Computed values

Formula & Symmetry & Case & Functional & Result \\
\hline
Ga2 Mg3 Pd1 Y3 & #157 & lanthanum dopant on an yttrium site, 1 of 9 replaced & r2SCAN & substitution energy 0.31 eV \\
Ir4 Mg1 Sc5 & #123 & (110) facet, film thickness 6.6 Å & r2SCAN & electronic DOS in a window of about ±0.2 eV centered on the Fermi energy 0.680 states/eV per atom \\
Hf3RhCu2 & - & (110) film, about 9 Å thick ({110} on the underlying cubic axes) & rev-vdW-DF2 & electronic DOS in a window of about ±0.2 eV centered on the Fermi energy 0.899 states/eV per atom \\
LaScC & Pmmn & (010) surface, 9.2 Å film & r2SCAN & mean nearest-neighbour distance 2.337 Å; film thickness (nucleus to nucleus) 7.079 Å; min. internuclear distance 2.188 Å \\